Simulation summary

AlAu3Y4 (Pmm2), Cd(Au) (site 1 of 3), 1 out of 12 | hybrid DFT (HSE06) | density of states within about 0.4 eV of the Fermi energy 0.654 states/eV per atom
Zr5Hf2C7 (R-3m), neutral V(Zr) (site 3 of 3), cell size N_atoms = 42 | rev-vdW-DF2 | density of states within about 0.4 eV of the Fermi energy 0.279 states/eV per atom
WTa3O6 (R3) | HSEsol (remark: doubtful: the cells may differ in a second way, such as a distortion that only some of them made, so their differences needn't come from the stated change) | density of states within about 0.4 eV of the Fermi energy 0.384 states/eV per atom
ZrTi3Pt4Si4 (Pm), neutral Ti vacancy (site 1 of 3), 24-atom cell | r2SCAN+SOC | density of states within about 0.4 eV of the Fermi energy 0.493 states/eV per atom
Ni2Pt (C2/m) | DFT (PBEsol) | density of states within about 0.4 eV of the Fermi energy 1.500 states/eV per atom | spin polarization near EF -45.36 % | maximum local spin moment 0.704 μB
MnCo2Ge (Fm-3m), Na substituting for Ge, 12.5% Na | DFT (PBEsol) | density of states within about 0.4 eV of the Fermi energy 0.460 states/eV per atom | spin polarization near EF 67.21 % | M_tot per cell 37.02 μB | maximum local spin moment 2.952 μB
Zr6HfN7 (I4/mmm), C(N) (site 1 of 4), 14.3% C substitution | hybrid DFT (HSE06) | density of states within about 0.4 eV of the Fermi energy 0.256 states/eV per atom
Ga2Ni9Mo (P4/mmm) | rev-vdW-DF2 | density of states within about 0.4 eV of the Fermi energy 0.709 states/eV per atom
Al5NiRu4 (P4/mmm), Cu(Ni), 1 out of 4 | DFT (PBEsol) | density of states within about 0.4 eV of the Fermi energy 0.605 states/eV per atom
AuSr2Ge3 (Fmmm), Cd(Au), 1 out of 4 | HISS | density of states within about 0.4 eV of the Fermi energy 0.189 states/eV per atom
SnCu2Au2 (I4mm), Pt(Au) (10-fold site), 1 out of 10 | hybrid DFT (HSE06) | density of states within about 0.4 eV of the Fermi energy 0.253 states/eV per atom
NbTa8 (I4/mmm), neutral Nb(Ta) (next to 8 Ta), cell size N_atoms = 27 | r2SCAN+rVV10 | density of states within about 0.4 eV of the Fermi energy 1.281 states/eV per atom